With DFT-r2SCAN, we obtain for MnNi5 (space group Cmmm) (+3.38% shear strain between [100] and [010]) a lowest zone-centre optic mode frequency (negative when imaginary) of 185.5 1/cm. Calculations on tetragonal In₄NAs₂Bi (space group I-4) with SevenNet-l3i5 (machine-learned potential) yield a lowest zone-centre optic mode frequency (negative when imaginary) of 43.80 1/cm.